{"formula": "Zr-Pt-Cu compound Zr₄PtCu", "sg": "P4/mmm", "case": "gold substitutional on platinum (AuPt), site fraction 1/4", "xc": "DFT (PBEsol)", "energy of substitution [eV]": 0.91}
{"formula": "ordered ZrIn₀.₅Al₀.₅", "sg": "P4/mmm", "case": "neutral aluminum on the indium site (AlIn), vs. pure elements, 32 atoms/cell", "xc": "DFT (PBEsol)", "defect formation energy [eV]": 0.02}
{"formula": "barium gold nitride (Ba₂AuN₂)", "sg": "C2/c", "case": "(010)-oriented surface, 6.4 Å slab", "xc": "hybrid DFT (HSE06)", "remark": "doubtful: it includes the strain energy of another functional's geometry", "surface energy per unit area [J/m^2]": 0.40}
{"formula": "InAlGa6Sb8", "sg": "Pm", "case": "middle pair", "xc": "DFT (PBEsol)", "E(pair) − E(isolated defects) [eV]": -0.002}